Task: estimate the r²SCAN+SOC result for the (100) Au2BaGaSi surface (P4/nmm) (9.1 Å film).
Answer: calculated Eg 0.00 eV

Q: What does LDA give for Ru5SnTi4 (P4/mmm)?
A: The calculated Eg is 0.00 eV.